Calculated properties

CH3OH* dissociation to CH2OH* + H* on PF3/Rh(111) with 3.0 PF3 species/nm², 1.01 nm² of surface per periodic cell / harmonic transition-state theory on r2SCAN+rVV10//rev-vdW-DF2 (remark: the same calculation in rev-vdW-DF2 missed its lab check on clean surfaces' barriers; the slab's lower magnetic state isn't used) / log10 k_fwd (s⁻¹) at 200 °C: 7.0 / log10 k_fwd (s⁻¹) at 300 °C: 8.0 / log10 k_fwd (s⁻¹) at 400 °C: 8.7 / log10 of the reverse reaction rate per site in s⁻¹ at unit coverages and 300 °C: 6.0